Computed values

Formula & Space group & System & Theory & Remark & ²⁹Si isotropic hyperfine coupling constant [MHz] & Silicon-29 dipolar hyperfine coupling constant (A∥ − A_iso)/2 [MHz] \\
\hline
diamond cubic Si & Fd-3m & Ga on Si's site next to Te on Si's site, charge 0, spin 1/2, about C3v symmetry, nucleus: Si with 4 Si at 2.35 to 2.36 Å, 5.77 Å from the atom with the most spin, mean of 6 alike & DD-PBE0 on HSE06 geometries & the cell is far too small for this state; sensitive to the k-mesh; the isotropic part lacks core polarization & -20.9 & -0.31 \\
4H-SiC & - & scandium at the silicon position next to a vacancy on the carbon sublattice, 4H polytype, charge -2, spin 1/2, on the hexagonal site of C and the quasi-cubic site of Si, about Cs symmetry, nucleus: Si with 4 C at 1.85 to 1.89 Å, 5.25 Å from the atom with the most spin, mean of 2 alike & r2SCAN on HSE06 geometries & the isotropic part lacks core polarization & -10.2 & -1.09 \\
monoclinic HfO2 & P21/c & Nb on Hf's site next to Si on Hf's site, charge -1, spin 1, about C1 symmetry, nucleus: Si with 5 O at 1.69 to 1.86 Å, part of the defect, 3.26 Å from the atom with the most spin & DD-PBE0 on HSE06 geometries & the isotropic part lacks core polarization & -46.1 & -1.13 \\
alpha-quartz SiO2 & - & iridium at an interstitial site, charge +2, spin 1/2, about C1 symmetry, nucleus: Si with 4 O at 1.58 to 1.68 Å, 2.94 Å from the atom with the most spin & DD-PBE0 on HSE06 geometries & the isotropic part lacks core polarization & 2.93 & 0.42 \\
HfSiO4 & I4_1/amd & fluorine at the oxygen position next to titanium at the hafnium position, charge -1, spin 1, about Cs symmetry, nucleus: Si with 4 O at 1.60 to 1.63 Å, 3.51 Å from the atom with the most spin & r2SCAN on HSE06 geometries & the isotropic part lacks core polarization & -3.97 & -0.33 \\
beta-Si3N4 & - & silicon antisite on the nitrogen site next to a silicon antisite on the nitrogen site, charge -1, spin 1/2, on the N site with 3 Si at a mean 1.73 Å and the N site with 3 Si at a mean 1.73 Å, about C1 symmetry, nucleus: Si with 4 N at 1.70 to 1.77 Å, 2.99 Å from the atom with the most spin & PBEsol on HSE06 geometries & this charge is never the stable one; the isotropic part lacks core polarization & -54.3 & -2.72 \\
zincblende SiGe & - & vanadium at the silicon position, an ordered alloy, charge -1, spin 1, about Td symmetry, nucleus: Si with 4 Ge at 2.39 to 2.40 Å, 7.87 Å from the atom with the most spin, mean of 12 alike & DD-PBE0 on HSE06 geometries & the isotropic part lacks core polarization & 0.66 & 0.17 \\